Within r²SCAN+rVV10 on rev-vdW-DF2 geometries, an ordered monolayer of the thiol C7H8S (R-SH → RS* + ½ H2, R = benzyl) on clean Cu(111) (surface density 4.55 molecules per nm², 2 in each cell) (remark: this kind of calculation missed its lab check; without the metal adatoms that real thiolates bind; such changes were mostly too negative) is found to have a change in work function after coating (Δφ) of -1.19 eV.
An ordered monolayer of the phosphonic acid C12H27O3P (R-PO(OH)2 → RPO3H* + ½ H2, R = dodecyl) on clean Ag(111) (surface density 4.63 molecules per nm², 1 in each cell) was studied in rev-vdW-DF2 (remark: this kind of calculation missed its lab check; such changes were mostly too negative), where its change in work function after coating (Δφ) equals -0.81 eV.
An ordered monolayer of the thiol C4H10S (R-SH → RS* + H*, R = butyl, H* on a surface anion) on bare rutile TiO2(110) (5.23 molecules per nm², 2 per cell) was studied in BEEF-vdW on rev-vdW-DF2 geometries (remark: this kind of calculation missed its lab check; sensitive to the slab's thickness; such changes were mostly too negative; not every molecule is bonded to the surface; protons moved, so the layer isn't quite the equation's product), where its ΔΦ (vacuum level shift, no band bending) equals -0.89 eV.
An ordered monolayer of the aminosilane C15H35NSi (O-H* + R-SiMe2(NMe2) → O-SiMe2R* + HNMe2, R = undecyl) on hydroxylated α-quartz SiO2(0001) (9.7 geminal silanols/nm²) (surface density 1.95 molecules per nm², 2 in each cell) was studied in r²SCAN+rVV10 on rev-vdW-DF2 geometries (remark: this kind of calculation missed its lab check; such changes were mostly too negative), where its ΔΦ (vacuum level shift, no band bending) equals -0.89 eV.
Within rev-vdW-DF2, an ordered monolayer of the alkyne C20H38 (R-C≡CH → RCC* + ½ H2, R = octadecyl) on bare Mo(110) (4.77 molecules per nm², 1 per cell) (remark: this kind of calculation missed its lab check; such changes were mostly too negative) is found to have a change in work function after coating (Δφ) of -0.86 eV.
Within r²SCAN+rVV10 on rev-vdW-DF2 geometries, an ordered monolayer of the carboxylic acid C19H38O2 (R-COOH → RCOO* + ½ H2, R = octadecyl) on bare W(110) (4.04 molecules per nm², 2 per cell) (remark: this kind of calculation missed its lab check; such changes were mostly too negative) is found to have a change in work function after coating (Δφ) of -2.18 eV.
Within BEEF-vdW on rev-vdW-DF2 geometries, an ordered monolayer of the phosphonic acid C11H25O3P (R-PO(OH)2 → RPO3H* + H*, R = undecyl, H* on a surface anion) on adsorbate-free monoclinic HfO2(-111) surface (surface density 4.58 molecules per nm², 2 in each cell) (remark: this kind of calculation missed its lab check; such changes were mostly too negative; a proton has passed between the heads, so the equation gives their average form) is found to have a ΔΦ (vacuum level shift, no band bending) of -1.22 eV.
Within r²SCAN+rVV10 on rev-vdW-DF2 geometries, an ordered monolayer of C6H6O (R-OH → RO* + H*, R = phenyl, H* on a surface anion) on unfunctionalized Cu2O(111) (surface density 4.84 molecules per nm², 3 in each cell) (remark: this kind of calculation missed its lab check; such changes were mostly too negative; a non-stoichiometric surface may be more stable; not every molecule is bonded to the surface; protons moved, so the layer isn't quite the equation's product; includes a rearrangement of the surface) is found to have a ΔΦ (vacuum level shift, no band bending) of -0.36 eV.
An ordered monolayer of the phosphonic acid C12H11O3P (R-PO(OH)2 → RPO3H* + ½ H2, R = biphenyl-4-yl) on clean Ru(0001) (surface density 3.97 molecules per nm², 2 in each cell) was studied in r²SCAN+rVV10 on rev-vdW-DF2 geometries (remark: this kind of calculation missed its lab check; such changes were mostly too negative), where its change in work function after coating (Δφ) equals -2.71 eV.
An ordered monolayer of the carboxylic acid C9H18O2 (R-COOH → RCOO* + ½ H2, R = octyl) on bare Au(111) (4.58 molecules per nm², 1 per cell) was studied in optB88-vdW on rev-vdW-DF2 geometries (remark: this kind of calculation missed its lab check; such changes were mostly too negative; noisy by about 0.05 eV; without the herringbone reconstruction), where its change in work function after coating (Δφ) equals -0.84 eV.
Within rev-vdW-DF2, an ordered monolayer of the alcohol C4H10O (R-OH → RO* + H*, R = butyl, H* on a surface anion) on clean α-Al2O3(0001) surface (surface density 5.11 molecules per nm², 1 in each cell) (remark: this kind of calculation missed its lab check; such changes were mostly too negative) is found to have a ΔΦ (vacuum level shift, no band bending) of 1.31 eV.
Within rev-vdW-DF2, an ordered monolayer of the carboxylic acid C3H6O2 (R-COOH → RCOO* + ½ H2, R = ethyl) on bare Co(0001) (3.81 molecules per nm², 1 per cell) (remark: this kind of calculation missed its lab check; such changes were mostly too negative) is found to have a change in work function after coating (Δφ) of -1.44 eV.
An ordered monolayer of the phosphonic acid C18H39O3P (R-PO(OH)2 → RPO3H* + H*, R = octadecyl, H* on a surface anion) on bare rutile SnO2(110) (surface density 4.66 molecules per nm², 2 in each cell) was studied in optB88-vdW on rev-vdW-DF2 geometries (remark: this kind of calculation missed its lab check; sensitive to the slab's thickness; such changes were mostly too negative; not every molecule is bonded to the surface; protons moved, so the layer isn't quite the equation's product), where its ΔΦ (vacuum level shift, no band bending) equals -2.10 eV.